Computed values

When Fr₂LiTlCl₆ (space group Fm-3m, cubic) is calculated with r2SCAN+rVV10 shifted to the HSE06 gap, the refractive index in the long-wavelength limit is 1.85, the optical permittivity ε_opt is 3.44, the refractive index at 589 nm is 1.91, the Abbe's number is 16, the direct-transition absorption onset at α = 1 × 10⁴ cm⁻¹ is 3.05 eV and the calculated onset–gap separation (E_onset − E_gap) is 0.19 eV. We ran r2SCAN shifted to the HSE06 gap with spin–orbit coupling on Pb₂YSbO₆ (space group C2/m, monoclinic) and found that its refractive index in the long-wavelength limit is 2.29, its optical permittivity ε_opt is 5.25, its refractive index at 589 nm is 2.39, its long-wavelength birefringence is 0.015, its double refraction for 589 nm light is 0.019 and its Abbe's number is 17. When BiAuO₂ (space group C2/m, monoclinic) is calculated with r2SCAN shifted to the HSE06 gap, the refractive index in the long-wavelength limit is 2.45, the optical permittivity ε_opt is 5.99, the refractive index at 589 nm is 2.61, the long-wavelength birefringence is 0.133, the double refraction for 589 nm light is 0.183 and the direct-transition absorption onset at α = 1 × 10⁴ cm⁻¹ is 2.71 eV. We ran r2SCAN shifted to the HSE06 gap on SrLa₇Cu₃ZnO₁₆ (space group P1, triclinic) and found that its refractive index in the long-wavelength limit is 3.31, its optical permittivity ε_opt is 11.0, its refractive index at 589 nm is 1.86, its long-wavelength birefringence is 1.668, its double refraction for 589 nm light is 0.938 and its direct-transition absorption onset at α = 1 × 10⁴ cm⁻¹ is 0.70 eV. When tetragonal Ca₃Mn₂O₇ is calculated with r2SCAN+U shifted to the HSE06 gap, the refractive index in the long-wavelength limit is 2.31, the optical permittivity ε_opt is 5.35, the refractive index at 589 nm is 2.47, the long-wavelength birefringence is 0.019, the double refraction for 589 nm light is 0.013 and the direct-transition absorption onset at α = 1 × 10⁴ cm⁻¹ is 2.85 eV. When TmHO (space group F-43m) is calculated with r2SCAN shifted to the HSE06 gap (remark: 4f levels left out), the refractive index in the long-wavelength limit is 2.03, the optical permittivity ε_opt is 4.11, the refractive index at 589 nm is 2.07, the Abbe's number is 33, the direct-transition absorption onset at α = 1 × 10⁴ cm⁻¹ is 5.66 eV and the calculated onset–gap separation (E_onset − E_gap) is 0.56 eV. We ran r2SCAN+rVV10 shifted to the HSE06 gap on NaCa₂Cl₅ (space group Cmcm, orthorhombic) and found that its refractive index in the long-wavelength limit is 1.59, its optical permittivity ε_opt is 2.53, its refractive index at 589 nm is 1.61, its long-wavelength birefringence is 0.014, its double refraction for 589 nm light is 0.015 and its Abbe's number is 45. We ran r2SCAN shifted to the HSE06 gap on LaY₃(BO₃)₄ (space group R32, rhombohedral) and found that its refractive index in the long-wavelength limit is 1.72, its optical permittivity ε_opt is 2.95, its refractive index at 589 nm is 1.73, its long-wavelength birefringence is 0.052, its double refraction for 589 nm light is 0.054 and its Abbe's number is 64.